Crystal & Space group & Case & Functional & Result \\
\hline
Ag$_2$CuN & C2/m & - & GGA-PBEsol & density of states within about 0.2 eV of the Fermi energy 0.434 states/eV per atom \\
AlB2-type MgB2 & P6/mmm & - & PBEsol+SOC & density of states within about 0.2 eV of the Fermi energy 0.232 states/eV per atom \\
PdCr$_3$ & Pm$\bar{3}$n & - & DFT-LDA & density of states within about 0.2 eV of the Fermi energy 1.478 states/eV per atom \\
DyIrAl2 & Cmcm & on the lattice of DyNiAl2 & r²SCAN & density of states within about 0.2 eV of the Fermi energy 0.932 states/eV per atom; spin polarization ratio near the Fermi energy -36.06 %; largest on-site spin moment 4.885 μ_B \\
MnHgH$_6$ & C2/m & - & vdW-DF-cx+SOC & density of states within about 0.2 eV of the Fermi energy 0.134 states/eV per atom; largest on-site spin moment 2.908 μ_B; max. abs. orbital moment on a single atom 0.006 μ_B \\
L12 Ni$_3$Pt & Pm$\bar{3}$m & - & r²SCAN & density of states within about 0.2 eV of the Fermi energy 1.203 states/eV per atom; mean Fermi speed 3.057 10⁵ m/s; spin polarization ratio near the Fermi energy -74.67 %; largest on-site spin moment 0.913 μ_B \\
CuMgSTe & P4/mmm & pressurized to 4.5 GPa & SCAN & density of states within about 0.2 eV of the Fermi energy 0.370 states/eV per atom; mean Fermi speed 5.565 10⁵ m/s \\
ZrS & P4/nmm & +2% axial strain along [100] at fixed cross-section & HSE & density of states within about 0.2 eV of the Fermi energy 0.490 states/eV per atom; mean Fermi speed 5.988 10⁵ m/s \\